bare Ge(100), with buckled dimers (p(2×2)), surface Ge atom (bonded to 3 Ge, and to N of the adsorbate; 0.5 Å below the adsorbate-free surface's top heavy atom; one of 2 alike) beside intact adsorbed ZrCp(NMe2)3, coverage 0.78 per nm² / r²SCAN+rVV10 / smallest bond length d(Ge–Ge) 2.47 Å / longest Ge–Ge bond length 2.59 Å / d(Ge–N_ads) 2.12 Å